First-principles data

| compound | space group | case | method | remark | result |
|---|---|---|---|---|---|
| 6-atom Zn cluster on the Co(0001) surface | - | lowest-energy structure found, unreacted with the surface | RPBE | the same calculation in r2SCAN+rVV10 missed its lab check; a larger cell may hold a lower, longer shape | cluster binding energy per atom vs. separated adatoms on the surface (positive = bound) 0.11 eV; E_detach (one atom to an isolated adatom) 0.23 eV; formation energy per atom with respect to bulk metal -0.29 eV; E_b/n relative to isolated gas-phase atoms (positive = bound) 1.03 eV; energy required to break up into separate 4- and 2-atom clusters on the surface 0.37 eV; energy required to break up into separate 3- and 3-atom clusters on the surface 0.39 eV |
| amorphous In2O3 (a-In2O3) | - | O atom (bonded to 3 In; to 4 In without the defect; 3.94 Å from the defect) at two interstitial H from a split H2 (charge 0; as one H on metal and a hydroxyl; the metals nearest to either H are In at 1.9 Å, In at 2.1 Å, In at 2.6 Å, In at 2.6 Å and In at 3.1 Å) | r²SCAN | not checked against measurements; a learned potential made the glass; includes a lasting rearrangement of the glass; with the core hole its sign may differ | initial-state O 1s core-level binding energy shift relative to the O average in the defect-free film 0.15 eV; defect-induced initial-state shift in the O 1s binding energy of the same atom -0.33 eV |
| amorphous In-Zn oxide (In:Zn = 1:5) | - | O atom (bonded to 1 In and 2 Zn; to 1 In and 3 Zn without the defect; 3.05 Å from the defect) at an O vacancy holding one H (charge +1; as H on metal; the missing O was bonded to 1 In and 3 Zn; nearest metals In at 2.0 Å, Zn at 2.1 Å, Zn at 2.3 Å, Zn at 3.1 Å and Zn at 3.2 Å) | r²SCAN | not checked against measurements; a learned potential made the glass; without the cell's charged background, about 0.2 eV higher per unit of positive charge; with the core hole its sign may differ | initial-state O 1s core-level binding energy shift relative to the O average in the defect-free film -0.13 eV; defect-induced initial-state shift in the O 1s binding energy of the same atom -0.03 eV |
| fluorinated monoclinic HfO2(001), with 7.6 bridging F per nm² | - | surface Hf atom (bonded to 4 O, 2 F and H; 1.1 Å below the adsorbate-free surface's top heavy atom) beside intact adsorbed Si2H6, coverage 0.95 per nm² | PBEsol ΔSCF on r2SCAN+rVV10 geometries | its lab check passed, but had no case like this; one of several forms of this termination; the surface is metastable, as it has a lower form; less sure for a transition metal in a compound | Hf 4f7/2 binding energy shift relative to the substrate peak 0.09 eV |
| Al3Ir | P63/mmc | free-standing 0.46 nm thick (10-10) film, 4 atomic layers, both faces Al-terminated, 300 K, current along [0001] | PBEsol on rescaled r2SCAN geometries | not checked against measurements; partly reconstructed from the ideal cut | ballistic conductance per unit width 3.91 G₀/nm; ballistic conductance per unit cross-sectional area 0.656 ×10¹⁵ S/m²; Sharvin conductance per unit area relative to the bulk value 1.67; CRTA conductivity divided by the bulk value at identical τ 1.82 |
| ZrO2 (polar orthorhombic Pca2₁) doped with Ga on 6.25% of the cation sublattice and charge-balanced by vacancies on 1.56% of O sites | - | ε_xx = ε_yy = -3% referred to the polar phase's (001) plane, this phase's own lowest-energy orientation, one SQS realization, Zr30Ga2O63 | r2SCAN+rVV10 | - | ECN(Ga) 5.1; mean interatomic distance from Ga to its bonded neighbors 1.962 Å; ECN(Zr) 6.6; mean interatomic distance from Zr to its bonded neighbors 2.131 Å; ECN(O) 3.3; mean interatomic distance from O to its bonded neighbors 2.120 Å |
| Sc/H co-substituted tetragonal Hf0.5Zr0.5O2 of space group P42/nmc, with Sc on 3.12% of cation sites and H on 1.56% of anion sites | - | fully relaxed, single Zr16Hf15ScO63H SQS | GGA-PBEsol | not checked against measurements | average high-frequency dielectric constant ε_∞ 5.40 |
| N2O* dissociation to N2* + O* on O/Ru(0001) with an initial coverage of 9.8 O atoms/nm² | - | surface cell area 1.02 nm² | harmonic transition-state theory on r2SCAN+rVV10//rev-vdW-DF2 | the same calculation in rev-vdW-DF2 missed its lab check on clean surfaces' barriers; the barrier may be too high, as the path starts above the reactants' lowest state | log10(k_1/s⁻¹), forward step, T = 200 °C 7.4; log10(k_1/s⁻¹), forward step, T = 300 °C 8.2; log10(k_1/s⁻¹), forward step, T = 400 °C 8.8; log10 of the backward rate constant in site⁻¹ s⁻¹ at 300 °C and unit coverages -12.8; log10 of the probability of reaction per impinging gas molecule at 300 °C, provided the layer does not block it -0.2 |
| polar orthorhombic (Pca21) Hf0.75Zr0.25O2 with Ga on 12.5% of the cation sites and compensating vacancies on 3.12% of the O sites | - | stress-free, one quasi-random Hf21Zr7Ga4O62 cell | r2SCAN+rVV10 | - | mean Born charge of gallium 3.43 e; mean Born charge of hafnium 5.14 e; mean Born charge of zirconium 5.24 e; mean Born charge of oxygen -2.55 e |
| alpha-quartz GeO2 | - | Rh_Ge defect | r²SCAN | - | d_NN(Rh–O) at q = +2 1.68 Å; rhodium displacement from the lattice site in the +2 charge state 0.30 Å; d_NN(Rh–O) at q = +1 1.80 Å; rhodium displacement from the lattice site in the +1 charge state 0.35 Å; d_NN(Rh–O) at q = 0 1.88 Å; rhodium displacement from the lattice site in the 0 charge state 0.49 Å |
| Pt substituted for one Ti atom 2.2 Å below the TiN(100) surface | - | - | BEEF-vdW on rescaled rev-vdW-DF2 geometries | the same calculation in rev-vdW-DF2 missed its lab check on pure metals; run without spin, though it may be magnetic | substitution energy of Pt for Ti relative to bulk Pt and bulk Ti 6.29 eV; E_segr from a like site at 4.2 Å depth to this site (negative if exothermic) -0.99 eV |
| non-crystalline In–Ga–Zn oxide with [In]:[Ga]:[Zn] = 5:1:6 | - | O atom (bonded to 3 In and 1 Zn; 2.89 Å from the defect) at interstitial H (charge +1; as a hydroxyl; nearest metals In at 2.6 Å, Zn at 2.7 Å, In at 2.8 Å, In at 2.8 Å and Ga at 2.9 Å) | HSE06 on r2SCAN geometries | such values missed their lab check; a learned potential made the glass | electric quadrupole coupling constant C_Q of the O-17 nucleus 1.91 MHz |
| one HF molecule on a suspended h-BN monolayer with an H-passivated 13-atom hole (three rings sharing one B), one H on each of its 9 rim atoms | - | - | r2SCAN+rVV10 | r2SCAN+rVV10 missed its lab check on the few such cases measured | physisorption energy E_phys (negative if exothermic) -0.320 eV; permeation barrier height E(TS) − E(physisorbed) 0.139 eV |
| gaseous BiF4 | - | name: bismuth tetrafluoride | G0W0@ωB97X-D3(BJ)//ωB97X-D3(BJ) | not checked against measurements | binding energy of occupied level 1 counted down from the HOMO, degenerate levels counted once 11.6 eV; binding energy of occupied level 2 counted down from the HOMO, degenerate levels counted once 15.0 eV; binding energy of occupied level 3 counted down from the HOMO, degenerate levels counted once 15.4 eV; binding energy of occupied level 4 counted down from the HOMO, degenerate levels counted once 16.2 eV; binding energy of occupied level 5 counted down from the HOMO, degenerate levels counted once 17.0 eV; binding energy of occupied level 6 counted down from the HOMO, degenerate levels counted once 21.1 eV |
| gaseous PCl2(OiPr) | - | name: dichloro(isopropoxy)phosphine | binary-encounter-Bethe (BEB) theory on G0W0 levels//ωB97X-D3(BJ) | not checked against measurements | Maxwellian electron-impact ionization rate coefficient at T_e = 2 eV 3.4e-16 m³/s; Maxwellian electron-impact ionization rate coefficient at T_e = 3 eV 3.3e-15 m³/s; Maxwellian electron-impact ionization rate coefficient at T_e = 5 eV 2.4e-14 m³/s; Maxwellian electron-impact ionization rate coefficient at T_e = 10 eV 1.3e-13 m³/s |
| elementary step SiH4(ads) + I(ads) → SiH3(ads) + HI(ads) on Si-terminated TaSi2(10-12) at a precoverage of 6.5 I nm⁻² | - | surface cell area 1.53 nm² | harmonic transition-state theory on r2SCAN+rVV10//rev-vdW-DF2 | the same calculation in rev-vdW-DF2 missed its lab check on clean surfaces' barriers; the surface itself rearranges; an adsorbed state may be short-lived; the layer rearranges into a higher form than its reference, and a lower one may exist; the barrier may be far too high, as the path may not begin at the reactant's lowest pose; the search may have missed a lower arrangement of the layer | log10 of the backward rate constant in site⁻¹ s⁻¹ at 300 °C and unit coverages 5.5 |
| breaking of the Si–N bond by an aqueous H2F3⁻ ion in a Si(OSiH3)2(NH2)-NHSiH3 cluster representing silicon oxynitride | - | 3 added explicit waters, c(etchant) = 1 mol/L, associative path instead of the lowest path located | PBE0-D3(BJ)/SMD//B3LYP-D4 | this method missed its lab check; ωB97M-V's Si-N barriers are far below those from measured etch rates | Gibbs energy of activation at 25 °C taken as the largest increase from the reactants or any preceding minimum 50.7 kJ/mol |
| IrF5 adsorbate on Ir(100) | - | - | r2SCAN+rVV10//rev-vdW-DF2 | the same calculation in rev-vdW-DF2 missed its lab check | adsorption energy, with more negative values meaning stronger binding -4.77 eV; formation energy relative to Ir(s), HF(g) and H2(g) 1.55 eV |
| amorphous In-Zn oxide (In:Zn = 2:1) | - | O atom (bonded to 4 In at 2.21 to 2.40 Å), defect-free, quenched sample 6 | r²SCAN | such values missed their lab check; a learned potential made the glass | electric quadrupole coupling constant C_Q of the O-17 nucleus 2.34 MHz; η_Q 0.55 |
| α-Al2O3 | R-3c | Ta on Al's site, charge -1, spin 3/2, about C3 symmetry, nucleus: O with 3 Al at 1.79 to 1.92 Å and 1 Ta at 2.11 Å, 2.11 Å from the atom with the most spin, mean of 3 alike | PBEsol on HSE06 geometries | - | isotropic hyperfine interaction with the oxygen-17 nucleus 1.53 MHz; anisotropic ¹⁷O hyperfine coupling constant b (A∥ = a + 2b) 2.02 MHz; ¹⁷O quadrupole coupling constant 2.04 MHz; net unpaired spin inside the atomic Voronoi polyhedron 0.142 electrons |
| amorphous Al2O3 on β-Ga2O3(-201) | - | Ga atom (bonded to 3 O at 1.88 to 2.08 Å and 1 Ga at 2.61 Å; 1.5 Å from the defect's centre; 0.7 Å into the β-Ga2O3 from the interface) at an O vacancy (charge 0; 0.8 Å into the β-Ga2O3 from the interface) in a stack | PBEsol ΔSCF on HSE06 geometries | atoms' shifts narrowly missed their lab check; one small model of the interface; the glass has partly ordered | ΔE_B(Ga 2p) relative to the same atom in the defect-free system -0.77 eV; ΔE_B^initial(Ga 2p) vs. the same atom without the defect -0.11 eV; ΔE_B^final(Ga 2p), screening term only, vs. the same atom without the defect -0.66 eV |
| CH2CHCHCH2 adsorbed on Rh(100) | - | - | rev-vdW-DF2 | - | closest C(ads)–Rh(surf) contact 2.11 Å; max. C-C bond length (adsorbate) 1.45 Å |
| aqueous conversion of [Zr(C7H5O3)(OH)3(H2O)2] (distorted octahedral, singlet, ligand bound by 1 carboxyl O, protonated at phenolic O) to [Zr(C7H5O3)(OH)3(H2O)] (octahedral, singlet, ligand bound by 1 carboxyl O and 1 phenolic O, protonated at carboxyl O) | - | balanced by liquid water; ligand, in any protonation state: salicylate | r2SCAN-D4/SMD//B3LYP-D4 with no outer waters | not checked against measurements | standard Gibbs free energy change at 25 °C 9.4 kJ/mol |
| a-InGaO (In:Ga = 3:1) | - | O atom (bonded to 2 In and 1 Ga; 3.01 Å from the defect) at interstitial H (charge +1; as a hydroxyl; nearest metals Ga at 2.4 Å, In at 2.6 Å, In at 2.7 Å, In at 3.4 Å and In at 3.6 Å) | LAK on r2SCAN geometries | such values missed their lab check; a learned potential made the glass | electric quadrupole coupling constant C_Q of the O-17 nucleus 5.57 MHz |